Calculated properties

The (010) surface of AuCuSn2 (Pnnm) (7.2 Å film) was studied in WC (remark: doubtful: it includes the strain energy of another functional's geometry), where its surface energy γ equals 0.98 J m-2.